[transition-state theory on rev-vdW-DF2//r2SCAN+rVV10] Si(100)(2×1) with two Cl atoms per dimer (one on each Si), etch step (*Si)2(*SiCl)Si• + CH3F(g) → (*Si)2(*SiCl)SiF + CH3(g) (the dangling bond taking F from CH3F), in-plane cell area of 1.18 nm² (remark: r2SCAN+rVV10 missed its lab check on barriers; semilocal DFT tends to lower or remove radicals' barriers): log10 of the rate of crossing the barrier in s⁻¹ (from the gas at 1 Torr, per free site, 25 °C) = -0.2, log10 of the rate of crossing the barrier in s⁻¹ (from the gas at 1 Torr, per free site, 250 °C) = 1.4, log10 of the rate of crossing the barrier in s⁻¹ (from the gas at 1 Torr, per free site, 600 °C) = 2.5, log10 of the rate constant of crossing the barrier in s⁻¹ (from the adsorbed state, 25 °C) = 5.8, log10 of the rate constant of crossing the barrier in s⁻¹ (from the adsorbed state, 250 °C) = 8.5
[transition-state theory on RPBE//r2SCAN+rVV10] OH-terminated α-cristobalite SiO2(101), 4.9 single SiOH/nm², reaction O-Hf(C5H5)(NMe2)2* + O3 → O-Hf(C5H5)(NMe2)(NMeCH2-OOOH)* (oxidant's insertion; following O-H* + HfCp(NMe2)3 → O-Hf(C5H5)(NMe2)2* + HNMe2; the grafted Hf is bonded to one O of the surface), surface supercell of 1.63 nm² (remark: not checked against measurements; a barrierless path may exist; a higher saddle may lie on the way; a lower path may exist; one determinant describes ozone poorly): log10 of the rate of crossing the barrier in s⁻¹ (from the gas at 1 Torr, per free site, 200 °C) = 4.0, log10 of the rate of crossing the barrier in s⁻¹ (from the gas at 1 Torr, per free site, 300 °C) = 3.5, log10 of the rate of crossing the barrier in s⁻¹ (from the gas at 1 Torr, per free site, 400 °C) = 3.1